First-principles data

r2SCAN predicts that polar orthorhombic (Pca21) ZrO2 with Sr on 3.12% of the cation sites and compensating vacancies on 1.56% of the O sites (εxx = εyy = +2% referred to the polar phase's (001) plane, this phase's own lowest-energy orientation, one SQS realization, Zr31SrO63) (remark: not checked against measurements) has a relative energy with respect to the ferroelectric Pca2_1 film of -14.2 meV per formula unit.
transition-state theory on r2SCAN-D4//PBE0-D3(BJ) gives the gas-phase reaction SeH(OtBu) → Se + tBuOH (remark: not checked against measurements; the products need a change of spin) a base-10 logarithm of the high-pressure limiting rate constant (in s⁻¹) at 200 °C of -4.1, a base-10 logarithm of the high-pressure limiting rate constant (in s⁻¹) at 300 °C of -1.1 and a base-10 logarithm of the high-pressure limiting rate constant (in s⁻¹) at 400 °C of 1.1.